First-principles data

Q: What does GGA-PBEsol give for a 4-atom Zn cluster on the hydroxylated m-HfO₂ (-111) surface, with terminal and bridging OH coverages of 2.3 and 2.3 nm⁻² (lowest-energy isomer identified, without surface reaction) (remark: the same calculation in r2SCAN+rVV10 missed its lab check)?
A: The energy gain per atom on clustering of isolated adatoms (positive if clustering is favorable) is 0.26 eV, the detachment energy of one atom to an isolated adatom is 0.72 eV, the formation energy per atom with respect to bulk metal is 1.00 eV, the Eb/n relative to isolated gas-phase atoms (positive = bound) is 0.58 eV and the energy to split into supported clusters of 2 and 2 atoms is 0.80 eV.

Q: What does rev-vdW-DF2 on r2SCAN+rVV10 geometries give for single H₂O molecule + free-standing graphene with an N-substituted divacancy (4 rim atoms replaced by N) (remark: r2SCAN+rVV10 missed its lab check on the few such cases measured; the molecule can also react with the sheet)?
A: The energy of physisorption (negative if energetically favourable) is -0.460 eV.

Task: estimate the DD-RSH-CAM result for interstitial Au in rhombohedral LaAlO3 in R-3c (remark: the guest may have taken a host atom's site).
Answer: d_min(Au–Al), q = -1 2.33 Å

Q: What does r2SCAN+rVV10 give for ZrCl4 adsorbed on bare 4H-SiC(11-20) (coverage 0.93 per nm², intact) (remark: this method missed its lab check)?
A: The E_ads (negative for stable adsorption) is -3.09 eV.

Q: What does ωB97M-V//ωB97X-D3(BJ) give for the gas-phase dissociative ionization e⁻ + Ga(NH2)(NHtBu)2 → Ga(NH2)(NHtBu)⁺ + NHtBu + 2 e⁻ (remark: not checked against measurements)?
A: The thermochemical reaction threshold ΔE(0 K) is 9.68 eV.

Task: estimate the r²SCAN result for a Zn atom (neighbours O at 1.95, 1.99, 2.00 and 2.24 Å; nearest metal Zn at 2.76 Å; 3.96 Å from the defect) at an O vacancy (charge +2; the missing O was bonded to 2 Ga and 2 Zn; nearest metals Ga at 1.9 Å, Zn at 2.2 Å, Zn at 2.3 Å, Ga at 3.3 Å and Zn at 3.6 Å) in amorphous Ga-Zn oxide (Ga:Zn = 1:1) (remark: such values missed their lab check; a learned potential made the glass; includes a lasting rearrangement of the glass; the sign means little, as η is near 1).
Answer: zinc-67 quadrupolar coupling C_Q 24.0 MHz and asymmetry parameter of the nuclear quadrupole interaction 0.87

Q: What does HSE give for a single indium vacancy near the interface of fully strained In₀.₅Ga₀.₅As on (001)-oriented InP (0.8 Å into InP from interface no. 1, site having 2 As and 2 P atoms as bonding partners) (remark: one site in one model; one charge is only metastable; the defect moves or rebonds away from this site; a broken-symmetry spin state; this method missed its lab check; includes rebonding)?
A: The vertical charge transition level above the In₀.₅Ga₀.₅As VBM (charge 0 → -1) is 1.04 eV, the relaxation energy after the vertical transition from charge 0 to -1 is 0.46 eV and the ΔQ = (Σ mi ΔR_i²)^½ between charge states 0 and -1 is 26.6 amu^½ Å.

Task: estimate the RPBE on rescaled rev-vdW-DF2 geometries result for atomic P on the Pt(111) surface (2.1 P atoms/nm², most stable site) (remark: the same calculation in rev-vdW-DF2 missed its lab check on pure metals).
Answer: Ead of P with μ_P = E(PH₃) − (3/2) E(H₂) (gas-phase molecules, negative if exothermic) -1.97 eV

Q: What does LAK on r2SCAN geometries give for an O atom (bonded to 4 Zn; 3.03 Å from the defect) at an O vacancy (charge +2; the missing O was bonded to 1 In and 3 Zn; nearest metals Zn at 2.2 Å, In at 2.3 Å, Zn at 2.3 Å, Zn at 2.5 Å and Zn at 3.3 Å) in a-In-Zn-O (cation ratio In:Zn = 1:5) (remark: such values missed their lab check; a learned potential made the glass; the sign means little, as η is near 1)?
A: The NQCC C_Q for ¹⁷O is 1.77 MHz.

Q: What does HSE06-D3(BJ)//r2SCAN+rVV10 with a ωB97M-V cluster correction give for the etch step (*Ge)GeI3 → *GeI + GeI2(g) (GeI2 leaving; once the site has reacted with 2 HI) on Ge(111) with one H on each top Ge atom (1.25 nm^2 surface supercell) (remark: not checked against measurements)?
A: The ΔE_rxn (to adsorbed products) is 0.14 eV.

Task: estimate the r2SCAN ΔSCF on r2SCAN+rVV10 geometries result for a surface O atom (bonded to Ga and In; accepting an H bond from N; 0.4 Å below the adsorbate-free surface's top heavy atom) beside reacted SiH2(NEt2)2 (turned into C8H23N2Si (with H from the slab, on Ga and O)) on amorphous InGaZnO₄ surface with OH at an areal density of 6.9 nm⁻² (coverage = 0.43/nm2) (remark: its lab check passed, but had no case like this; one small patch, and a learned potential made the glass; the surface is metastable, as it has a lower form; other products may be lower).
Answer: BE(O 1s) relative to E_vac of the surface prior to adsorption (single-line experimental calibration) 534.12 eV, O 1s binding energy shift relative to the substrate peak -0.43 eV, initial-state contribution to the O 1s core-level shift relative to the substrate peak -0.65 eV and relaxation contribution to the O 1s chemical shift with respect to the substrate peak 0.22 eV

Q: What does PBEsol ΔSCF on HSE06 geometries give for an O atom (bonded to 2 Ga at 1.84 to 1.93 Å and 1 Hf at 2.14 Å; 3.2 Å from the defect's centre; 0.6 Å into the amorphous InGa3Zn2O8 from the interface) at a Ga vacancy with added H (charge -2; 3.0 Å into the amorphous InGa3Zn2O8 from the interface) in a stack of a-HfO₂/a-InGa₃Zn₂O₈ stack (remark: atoms' shifts narrowly missed their lab check; one small model of the interface; includes a wider rearrangement of the stack; an unsure alignment)?
A: The EB − ⟨EB⟩ for O 1s (average taken inside the amorphous InGa₃Zn₂O₈ without the defect) is -0.35 eV, the O 1s ΔBE (initial-state part, ref. mean BE inside a-InGa₃Zn₂O₈ without the defect) is -0.49 eV and the total minus initial-state O 1s BE shift, both measured from the mean line inside the amorphous InGa₃Zn₂O₈ with the defect absent is 0.14 eV.